Calculated properties

Compound & Space group & Case & Theory & Result \\
\hline
Al2Ti2SnGeSiO13 & P3 & - & a fit to the RPA's screening (on r2SCAN's bands) & range-separation parameter μ 1.39 Å⁻¹ \\
monoclinic Sb$_{2}$O(SO$_{4}$)$_{2}$ & C2/c, No. 15 & - & HSE & computed electronic band gap 4.59 eV \\
monoclinic Hf$_{8}$C$_{3}$N$_{2}$ & C2/m, No. 12 & - & r²SCAN & intraband plasma energy at the r2SCAN level 3.04 eV; ρ(300 K) for 8 nm × 8 nm wire from r2SCAN 48.6 micro-ohm cm; r2SCAN electron-phonon resistivity at 77 K in the Ziman approximation 5.54 micro-ohm cm; electron transport lifetime τ$_{tr}$ at 300 K (Drude model, r2SCAN) 13.0 fs; temperature coefficient of the phonon-limited resistivity at 300 K 0.403 % per K; resistivity anisotropy ρ$_{max}$/ρ$_{min}$ (r2SCAN) 1.78 \\
ScInSe2 & R-3m & (0001) surface & r²SCAN & surface formation energy 0.09 J/m^2 \\
tetragonal gamma-LiAlO$_{2}$ & - & - & DD-RSH-CAM & computed DD-RSH-CAM minimum direct gap minus fundamental gap 0.00 eV \\
Pd5Zn2 & I4/mmm & - & LDA & shear modulus μ 62 GPa; modulus of elasticity in tension 170 GPa \\
Mn2IrBe3 & P63/mmc & - & r²SCAN & volume 11.2 Å^3/atom \\
orthorhombic CsScO$_{2}$ & Pbca, No. 61 & temperature: 300 & Boltzmann equation in r2SCAN+rVV10 & r2SCAN Boltzmann-equation mean phonon linewidth relative to frequency at 300 K 16.20 % \\